Calculated properties

Calculations on CoFeGe4 (Cmmm, No. 65) with r2SCAN yield a cell length a of 8.110 Å, a lattice parameter b of 8.129 Å, a unit cell dimension c of 3.021 Å, a mass per unit volume of 6.759 g/cm³, an average nearest-neighbor distance of 2.295 Å and an average nearest-neighbor distance around Fe (CN = 6) of 2.308 Å.

With HSE06+D3, we obtain for SiHF3 (Cmc21) (at 6 GPa) a cell length a of 5.285 Å, a lattice parameter b of 5.390 Å, a unit cell dimension c of 7.539 Å, a mass per unit volume of 2.663 g/cm³, an average nearest-neighbor distance of 1.523 Å and a smallest first-neighbour distance of hydrogen of 1.441 Å.